Task: estimate the r²SCAN+rVV10 result for a surface Zn atom (bonded to 4 O; 1.2 Å below the adsorbate-free surface's top heavy atom) beside intact adsorbed trisilylamine on hydroxylated wurtzite ZnO(0001), with 5.6 bridging OH per nm² (coverage 0.92 per nm²) (remark: the slab has an unscreened polarization field; at best metastable, as a reacted form is lower; a bond of the surface opens).
Answer: shortest Zn–O bond length 1.97 Å and max. Zn-O bond distance 2.17 Å